DFT results

Hf$_6$SnBi (Pm$\bar{3}$)
functional: r2SCAN meta-GGA
Im ε$_{inter}$ at ħω = 3 eV: 14
Im ε$_{inter}$ at ħω = 5 eV: 10

CsKCuBr4 (P21/m)
functional: HSE06 hybrid DFT
computed minimum direct band gap: 1.58 eV